DFT results

Compound	Symmetry	Case	Theory	Result
Sr5Sn2P6	Pbam	-	strained cells' levels (r2SCAN, without spin-orbit coupling)	deformation potential E_def of the valence band 3.3 eV
BaCr2O7	C2/c	(010) surface, no spin	r2SCAN+U	surface formation energy 0.34 J/m^2
Zn2GeSiP4	I-4	-	HSE06	calculated band gap 1.94 eV
CoPt3O6	Cmmm	-	Boltzmann equation in r2SCAN	ratio of coherence conductivity κ_c to total lattice thermal conductivity κ_L at room temperature (BTE with the r2SCAN functional) 0.73 %; mean phonon Γ/ω (r2SCAN, 300 K) 1.0 %